{"formula": "monolayer SnTe in the SnS structure", "case": "at +4% strain along the zigzag axis with the other axis held, in a form with no polar shift, on the polar form's lattice", "xc": "r2SCAN", "remark": "not checked against measurements", "relative energy E_rel with the polar configuration as reference [meV per 4-atom cell]": 56.58}